Calculated properties

hydroxylated α-cristobalite SiO2(101) with 4.9 single silanols per nm², reaction O-BCl2* + H2O + H2O → O-BCl(OH)* + HCl + H2O (co-reactant's ligand exchange; following O-H* + BCl3 → O-BCl2* + HCl; the grafted B is bonded to one O of the surface), 1.63 nm² cell
functional: r²SCAN+rVV10
d_B-O (new bond, final state): 1.36 Å